First-principles data

We ran r2SCAN+rVV10 on polar orthorhombic (Pca21) ZrO2 with Ga on 3.12% of the cation sites and Nb on 3.12% of the cation sites (no applied stress, random alloy modelled by one Zr30GaNbO64 SQS, single-domain, axis convention: 1 the longest axis, 3 parallel to P on the fluorite-referenced branch) (remark: not checked against measurements) and found that its elastic tensor component C11 is 347 GPa, its elastic tensor component C22 is 376 GPa, its elastic tensor component C33 is 375 GPa, its elastic tensor component C23 is 122 GPa, its elastic tensor component C13 is 100 GPa and its elastic tensor component C12 is 130 GPa.
We ran r2SCAN+rVV10 on polar orthorhombic (Pca21) ZrO2 with Si on 6.25% of the cation sites ((111) film at -1% biaxial strain, one quasi-random Zr30Si2O64 cell, single domain, axis 1 the long one and 3 along the polarization as counted from fluorite) (remark: not checked against measurements) and found that its elastic tensor component C11 is 326 GPa, its elastic tensor component C22 is 378 GPa, its elastic tensor component C33 is 384 GPa, its elastic tensor component C23 is 135 GPa, its elastic tensor component C13 is 112 GPa and its elastic tensor component C12 is 130 GPa.